First-principles data

Q: What does rev-vdW-DF2 give for the surface reaction CH3* + O* ⟶ CH2* + OH* on the Ru(10-11) slab?
A: The breaking C-H bond distance at the TS is 1.39 angstrom, the transition-state H–O distance for the bond being formed is 1.34 angstrom, the transition-state imaginary-mode wavenumber with immobile slab atoms, sign dropped is 1517 cm^-1, the q_Bader(ads) at the TS is -1.04 e and the zero-point energy correction to the forward activation energy is -0.14 eV.

Q: What does r2SCAN+rVV10 give for the reaction NH3(g) → NH2* + H* (dissociative adsorption; NH2 goes to the Al atom and H to the N atom) at two bonded surface atoms (bare Al and bare N) on clean GaN (10-10) facet (cell cross-section 1.32 nm² parallel to the surface) (remark: a state may be no true minimum)?
A: The N-Al internuclear distance across the new bond in the optimized product structure is 1.80 angstrom and the H-N internuclear distance across the new bond in the optimized product structure is 1.02 angstrom.

Task: estimate the PBEsol ΔSCF on r2SCAN+rVV10 geometries result for an S atom (bonded to H and C, and to Al of the surface) of intact adsorbed EtSH on non-crystalline Al2O3 carrying 7.2 OH per nm² of surface (at a coverage of 0.90/nm²) (remark: not checked against measurements; one small patch, and a learned potential made the glass; the surface is metastable, as it has a lower form).
Answer: S 2p3/2 core-electron binding energy shift (ΔCEBE) relative to S bonded to H and C in the free ethanethiol molecule 0.14 eV

Q: What does PBEsol (partly with r2SCAN force constants) + T-matrix and Boltzmann transport give for substitutional La on the In site in ZnInGaO4 (indium gallium zinc oxide) [R3m] (ordered model, q = 0, defect density 1e20 cm⁻³, orientational average) (remark: the same calculation in r2SCAN missed its lab check; the real, disordered material conducts heat much less well)?
A: The κ_lat at 300 K with the defects modeled as pure mass disorder is 23.0 W m-1 K-1 and the κL (300 K, defect IFC perturbation only) is 21.2 W m-1 K-1.

Q: What does transition-state theory on HSE06-D3(BJ)//r2SCAN+rVV10 give for the reaction [C6H6N]* + Hf(MeCp)2Me(OMe) → Me* + [C6H6N]Hf(MeCp)2(OMe) (Hf(MeCp)2Me(OMe) = methoxo(methyl)bis(methylcyclopentadienyl)hafnium) at a full inhibitor layer of aniline (bound by aniline + OH* → C6H6N* + H2O; 4.2 per nm²) on non-crystalline HfO2 with 6.7 surface OH groups per square nanometer (at a gas pressure of 10 Pa, in a 1.19 nm² simulation cell) (remark: not checked against measurements; a higher saddle may lie on the way; from a constrained structure, not a true saddle; one patch of a glass that a learned potential made; with estimated vibrations)?
A: The log10 of the site-normalised net rate (s⁻¹) at 150 °C, parallel reactions not considered is -26.1, the log10 of the site-normalised net rate (s⁻¹) at 250 °C, parallel reactions not considered is -21.9 and the log10 of the site-normalised net rate (s⁻¹) at 350 °C, parallel reactions not considered is -19.1.

Q: What does ωB97M-V//ωB97X-D3(BJ) give for NHCl⁻(g) → NCl⁻(g) + H(g) (remark: not checked against measurements)?
A: The dissociation energy (T = 0 K) is 3.86 eV.

Q: What does RPBE//r2SCAN+rVV10 give for the reaction Cl* + H* → HCl(g) (recombinative desorption) at an atom of a step's edge and a top atom bonded to it (C-Cl and Si-H) on otherwise H-covered 4H-SiC(0001) with bilayer steps (2.62 nm² cell) (remark: not checked against measurements; other bonds change too; the surface rearranged as it relaxed)?
A: The ΔE to the non-interacting products (reaction energy) is 1.15 eV.

Q: What does rev-vdW-DF2 give for the decomposition of surface-bound CH2CH to surface-bound CH2 and CH on silicon-terminated TaSi2(10-12) (remark: not checked against measurements; the surface itself rearranges)?
A: The reaction energy with each species adsorbed separately is -0.31 eV.